Simulation summary

Calculations on Sr₂TiNbO₆ [P4/mmm] with LDA (remark: without LO-TO splitting) yield a maximum zone-center phonon frequency (no LO-TO splitting) of 779 cm⁻¹.
Calculations on GaAl2P3 [P3m1] with PBEsol yield an electron band mass of 0.34 mₑ.
Calculations on RuCoPtNi [Pmm2] with r2SCAN (remark: doubtful: it includes the strain energy of another functional's geometry) yield a ΔEf of 0.07 eV atom⁻¹.
With PBE, we obtain for ordered Zr₀.₅Ti₀.₅Ge [P-6m2] a crystal density of 6.175 g/cc, an average nearest-neighbor distance of 2.651 angstrom, a unit-cell edge length a of 3.965 angstrom, a lattice parameter c of 5.617 angstrom and a mean radius of the first coordination shell around the germanium site of 2.616 angstrom.